Computed values

electron-induced ion-pair dissociation of gaseous AlH3(C2H4) into C2H4⁺ and AlH3⁻
functional: ωB97M-V//ωB97X-D3(BJ)
remark: not checked against measurements
thermodynamic energy threshold E_thr at 0 K: 10.42 eV

the fcc Rh(111) / C40 TaSi2(0001) junction, listed from the bottom up, matched at 3:1 surface cells, strained by up to 1.3%, close-packed rows parallel
functional: PBEsol + Landauer transport
remark: the same calculation in r2SCAN missed its lab check on sharp joins of pure metals; an idealized interface
Sharvin-corrected specific resistance: 2.31 fΩ m²
mean reflection coefficient for electrons arriving from the bottom Rh layer: 88.3 %
⟨R⟩ from the top TaSi2 side: 28.4 %
areal Landauer conductance: 0.2530 ×10¹⁵ S/m²

the gas-phase dissociative ionization e⁻ + AlH2 → AlH + H⁺ + 2 e⁻
functional: B2GP-PLYP-D3(BJ)//ωB97X-D3(BJ)
remark: not checked against measurements
thermodynamic energy threshold E_thr at 0 K: 15.62 eV

bare W(110), reaction Hf(NMe2)4 → Hf(NMe2)3* + NMe2* (Hf(NMe2)4 = tetrakis(dimethylamido)hafnium) at a full inhibitor layer of thiophene (bound by thiophene → C4H4S*; 2.7 per nm²), 1.48 nm² cell
functional: r2SCAN+rVV10
Bader charge on the reacting W atom in the transition state: 0.85 e
Bader charge on the reacting Hf atom in the transition state: 2.37 e
Bader charge on the reacting N atom in the transition state: -1.18 e

wurtzite AlN (0001) film sandwiched between short-circuited SrO-terminated SrVO3(001) electrodes, 8 cation planes thick, cubic perovskite SrVO3 strained to fit the film, single domain
functional: RPBE on r2SCAN+rVV10 geometries
remark: the same calculation in r2SCAN+rVV10 missed its lab check; an electrode reconstructed; an interface reacted; sensitive to spin; a band edge is near the Fermi level in r2SCAN+rVV10, so carriers may spill into the film; includes any change in the interface's bonding
electron barrier change ΔΦn upon polarization switching (away from the electrode minus toward it): 4.06 eV

undercoordinated Si site (one dangling bond, three bonds to Si) occupied by N instead of Si near the interface between a film of Al2O3 and its Si(001) substrate, depth 0.9 Å in the Si, upper (001) face against Al2O3, interface 1
functional: HISS
remark: one site in one model; shallow levels aren't counted
stable charge q for EV ≤ EF ≤ EC of Si: 0.00 e

reaction 3 Ir(EtCp)(cod)(g) + 5/2 Si2H6(g) → Ir3Si5(s) + 3 cyclo[C(CHCH3)CHCHCHCH](g) + 3 CHCCCH(g) + 6 C2H2(g) + 18 H2(g), cod: 1,5-cyclooctadiene
functional: ωB97M(2) with measured sublimation enthalpies and rev-vdW-DF2's formation energy of the solid
remark: the same calculation in ωB97M-V missed its lab check
heat of reaction at 298 K (ΔH): 26.72 eV

β-Si3N4(0001) terminated with 6.0 NH2 and 6.0 NH groups per nm², reaction N-H* + N-HfCl3* → (N)2HfCl2* + HCl (later ligand exchange; following N-H* + HfCl4 → N-HfCl3* + HCl; the grafted Hf is bonded to one N and three NH2 of the surface), surface cell area 1.50 nm²
functional: HSE06-D3(BJ)//r2SCAN+rVV10
remark: r2SCAN+rVV10 missed its lab check on barriers
activation energy: 1.25 eV
reverse reaction barrier relative to the adsorbed product state: 0.10 eV
overall reaction barrier, maximum energy rise from any state to a subsequent state, including product desorption: 1.57 eV

Ta (space group Im-3m), substitutional Ca dopant
functional: RPBE + defect scattering theory
specific residual resistivity (dilute limit): 5.94 μΩ cm per at.%

clean Si(001)-2×1 whose outermost atomic layer is Ge, reaction SiH4(g) → SiH3* + H* (dissociative adsorption) at the two atoms of one dimer (bare Ge and bare Ge), surface cell area 2.36 nm²
functional: HSE06-D3(BJ)//r2SCAN+rVV10
remark: not checked against measurements
reactant adsorption energy (negative if bound): -0.43 eV
product energy referenced to the separated reactants: -1.67 eV

e + IrOI2 → I + IrOI+ + 2e (dissociative ionization, gas phase)
functional: B2GP-PLYP-D3(BJ)//ωB97X-D3(BJ)
remark: not checked against measurements; includes a large, rough spin-orbit shift; a ground state's spin is unsure
thermodynamic energy threshold E_thr at 0 K: 11.81 eV

TiC (space group Fm-3m), Ti-site Mg, Δμi ≤ 0 and vacancy E_f ≥ 0 as the only bounds on the rich limits, no limits from other compounds
functional: PBEsol on r2SCAN geometries
remark: not checked against measurements
E_sol(Mg), Ti-rich, μ_Mg = E_bulk(Mg): 3.65 eV
E_sol(Mg), C-rich, μ_Mg = E_bulk(Mg): 2.98 eV